Simulation summary

ordered NiGe0.5Si0.5 (Pmc21, no. 26) by DFT-PBEsol → electronic DOS in a window of about ±0.2 eV centered on the Fermi energy 0.282 states/eV per atom
W2Mo, (001) film, about 14 Å thick, with Ru for the outermost W by DFT-PBE → electronic DOS in a window of about ±0.2 eV centered on the Fermi energy 0.768 states/eV per atom
Ca2AgZn (Amm2), (010) surface, 4.0 Å film by DFT-PBEsol → electronic DOS in a window of about ±0.2 eV centered on the Fermi energy 0.685 states/eV per atom
corundum-type dititanium trioxide, (0001) facet, 9.3-Å-thick slab by DFT-PBEsol → electronic DOS in a window of about ±0.2 eV centered on the Fermi energy 1.013 states/eV per atom
Ti4CN (I-4m2, no. 119), (100) facet, 4.2-Å-thick slab by DFT-PBEsol → electronic DOS in a window of about ±0.2 eV centered on the Fermi energy 0.803 states/eV per atom
lonsdaleite-type elemental tin by DFT-PBE (remark: doubtful) → electronic DOS in a window of about ±0.2 eV centered on the Fermi energy 0.044 states/eV per atom
NiB (Cmcm), (100) surface, 5.8 Å film by DFT-PBEsol → electronic DOS in a window of about ±0.2 eV centered on the Fermi energy 0.416 states/eV per atom
NbMoSe4 (Cm), sheet, 2 layers by r2SCAN+rVV10 → electronic DOS in a window of about ±0.2 eV centered on the Fermi energy 0.584 states/eV per atom